Computed values

Within r2SCAN, Al6Ni5Mg in Cmmm is found to have a ħω_p of 5.32 eV, a vF,rms of 6.66 ×10⁵ m/s, a ρλ of 12.2 ×10⁻¹⁶ Ω m², a min. plasma freq. of 4.96 eV, a ħω_p (max) of 5.97 eV and a best-axis ρλ of 9.98 ×10⁻¹⁶ Ω m².
Within r2SCAN, Sn4In3Ba2 in Cmce is found to have a distance between the nearest indium and tin atoms of 2.91 Å and a distance between the nearest barium and tin atoms of 3.65 Å.
Au7Ag in Fm-3m was studied in r2SCAN, where its per-atom electron population of the occupied Ag(4d) states equals 9.9, its Ag 4d-band center vs. EF (occupied states) equals -4.60 eV, its per-atom electron population of the occupied Au(5d) states equals 9.8 and its Au 5d-band center vs. EF (occupied states) equals -4.30 eV.
C15H12ClN5O in P21 was studied in r²SCAN+rVV10 shifted to the HSE06 gap, where its RI at 589 nm (vibration direction 21° from a) equals 1.78, its refractive index along the b axis at 589 nm equals 1.92 and its n (λ = 589 nm, E at 26° to c) equals 2.03.